According to HSE06, RbIrTe2 (R-3m) has a calculated energy gap of 1.58 eV.

According to r2SCAN, ThZn<sub>2</sub>Al<sub>2</sub> (I4/mmm) has a r2SCAN resistivity of a square wire of width 8 nm at 300 K of 50.9 μΩ-cm.

According to r2SCAN, Ta<sub>5</sub>AlC<sub>4</sub> (R-3m) has a cell volume per atom of 12.5 Å3/atom.

According to r2SCAN, InSeI (indium selenoiodide) (Pnma) has an electron effective mass of 0.25 m_0.

At the r2SCAN+rVV10 level, Hg<sub>2</sub>GeSe<sub>4</sub> (I-4) shows a Fröhlich electron–LO-phonon coupling constant α for the conduction band of 0.45, a large electron polaron binding energy of 6.9 meV, a Fröhlich hole–LO-phonon coupling constant α of 1.06, an E<sub>b</sub> of the large hole polaron of 16.5 meV, a total (electronic + ionic) dielectric constant used for polaron modeling of 17.3 and a mean LO-phonon energy E<sub>LO</sub> of 15 meV.

At the HSE06+D3 level, K<sub>2</sub>LiScH<sub>6</sub> (Fm-3m) shows a magnetic moment per atom of 0.00 μ_B/atom.

At the HSE06 level, AlGeTe<sub>3</sub> (P-31m) shows a calculated energy gap of 1.71 eV.

At the r2SCAN level, ZrIn (P4/mmm) shows a mass density of 7.80 g cm⁻³, a ΔE vs. competing phases of -34 meV/atom, an E<sub>coh</sub> of 4.48 eV per atom and a density of states at the Fermi level of 0.58 per eV per atom.

At the r2SCAN level, Li6CaBr8 (Fm-3m) shows a cell volume per atom of 23.1 Å3/atom.

According to r2SCAN+rVV10, LiMgBi (F-43m) has a heat of formation of -0.32 eV per atom.

At the HSE06 level, NaBeAs (P-6m2) shows a calculated energy gap of 1.01 eV.

According to r2SCAN, KNaAu<sub>2</sub>H<sub>6</sub> (P4/nmm) has a heat of formation of -0.19 eV per atom.

At the r2SCAN level, OsSn<sub>2</sub> (I4/mcm) shows a mass density of 11.94 g cm⁻³, an E<sub>coh</sub> of 4.70 eV per atom and a density of states at the Fermi level of 0.385 per eV per atom.

According to r2SCAN, Th<sub>2</sub>PtSi<sub>3</sub> (Imm2) has a cell volume per atom of 20.9 Å3/atom.

According to r2SCAN, harmonic, TaNiB<sub>2</sub> (Pnma) (element: Ni) has a square root of the one-axis MSD of nickel atoms at 298 K calculated with the r²SCAN functional of 0.055 angstrom.

At the an independent-particle absorption spectrum (r2SCAN, shifted to HSE06's gap) level, NbOI<sub>3</sub> (niobium oxytriiodide) (C2) (remark: by direct transitions alone, 0.38 eV above the indirect gap) shows a threshold energy hν for an absorption coefficient of 1 per micron of 1.79 eV.